DFT results

formula  system  theory  W 6s character of the excess-electron orbital in the relaxed anion [%]  W 5d character of the excess-electron orbital in the relaxed anion [%]  weight of the relaxed anion's excess-electron orbital outside the span of the occupied free-atom shells [%]  rms radius of the added electron's orbital at the anion equilibrium geometry [Å]
gaseous WCl  name: tungsten monochloride  ωB97M-V//ωB97X-D3(BJ)  81  4  12  2.3